DFT results

B2Cu2KLaSe6 in P-3, #147 / DFT-HSE06 (remark: without LO-TO splitting) / maximum zone-center phonon frequency (no LO-TO splitting): 741 1/cm
Rb4Re2O9 in P21 / r2SCAN0 (remark: without LO-TO splitting) / maximum zone-center phonon frequency (no LO-TO splitting): 979 1/cm
Ge2SbSc3Te8 in C2/m, #12 / DFT-r2SCAN (remark: without LO-TO splitting) / maximum zone-center phonon frequency (no LO-TO splitting): 230 1/cm
ramsdellite O2Ti / B3LYP (remark: without LO-TO splitting) / maximum zone-center phonon frequency (no LO-TO splitting): 868 1/cm [measured: O2Ti (rutile, P42/mnm): highest zone-centre phonon = 826 cm⁻¹ (Raman-active B2g mode)]
LuO6PrTe in I4, #79 / r2SCAN0 (remark: without LO-TO splitting) / maximum zone-center phonon frequency (no LO-TO splitting): 791 1/cm
LiSc(CN2)2 in C2/m / DFT-HSE06 (remark: without LO-TO splitting) / maximum zone-center phonon frequency (no LO-TO splitting): 2122 1/cm
ordered K0.25Li0.75LuSiO4 in P1, #1 / r2SCANh (remark: without LO-TO splitting) / maximum zone-center phonon frequency (no LO-TO splitting): 1058 1/cm
delta-AlLiO2 / DFT-r2SCAN (remark: without LO-TO splitting) / maximum zone-center phonon frequency (no LO-TO splitting): 654 1/cm
BaO4Ru in P21/c, #14 / DFT-r2SCAN (remark: without LO-TO splitting) / maximum zone-center phonon frequency (no LO-TO splitting): 858 1/cm
beta′-MoO3 in P21/c / r2SCAN+U (remark: without LO-TO splitting) / maximum zone-center phonon frequency (no LO-TO splitting): 1029 1/cm [measured: MoO3 (Pnma): highest zone-centre phonon = 1004 cm⁻¹ (298 K, b_u Mo-O1 stretch, infrared spectroscopy)]
BaB2O4 in R3c / DFT-HSE06 (remark: without LO-TO splitting) / maximum zone-center phonon frequency (no LO-TO splitting): 1565 1/cm
BaC2O5 in Pna21, #33 / DFT-HSE06 (remark: without LO-TO splitting) / maximum zone-center phonon frequency (no LO-TO splitting): 1851 1/cm
HfO3Rb2 in Cmc21, #36 / DFT-r2SCAN (remark: without LO-TO splitting) / maximum zone-center phonon frequency (no LO-TO splitting): 798 1/cm
NpO6W in I4/m, #87 / r2SCAN+U (remark: without LO-TO splitting) / maximum zone-center phonon frequency (no LO-TO splitting): 957 1/cm
O3PaTl in Pm-3m, #221 / DFT-HSE06 (remark: without LO-TO splitting) / maximum zone-center phonon frequency (no LO-TO splitting): 390 1/cm
Sc2TiO5 in Cmcm / DFT-r2SCAN (remark: without LO-TO splitting) / maximum zone-center phonon frequency (no LO-TO splitting): 780 1/cm
CuGdLaO6Ti in P21/m, #11 / r2SCAN+U (remark: without LO-TO splitting) / maximum zone-center phonon frequency (no LO-TO splitting): 728 1/cm
BaO3Zn2 in Immm, #71 / DFT-r2SCAN (remark: without LO-TO splitting) / maximum zone-center phonon frequency (no LO-TO splitting): 552 1/cm
FeO16SbTi6 in P2, #3 / r2SCAN+U (remark: without LO-TO splitting) / maximum zone-center phonon frequency (no LO-TO splitting): 822 1/cm
KBiNb4O4F16 in Pnn2 / r2SCANh (remark: without LO-TO splitting) / maximum zone-center phonon frequency (no LO-TO splitting): 996 1/cm
AgNb3O20Ti6 in C2, #5 / DFT-HSE06 (remark: without LO-TO splitting) / maximum zone-center phonon frequency (no LO-TO splitting): 904 1/cm
Li3Sr3La5O12 in Pm / DFT-HSE06 (remark: without LO-TO splitting) / maximum zone-center phonon frequency (no LO-TO splitting): 600 1/cm
ordered In0.875Al0.125As in F-43m, #216 / r2SCAN+rVV10 (remark: without LO-TO splitting) / maximum zone-center phonon frequency (no LO-TO splitting): 322 1/cm
LiGaTiO4 in Imma / r2SCANh (remark: without LO-TO splitting) / maximum zone-center phonon frequency (no LO-TO splitting): 789 1/cm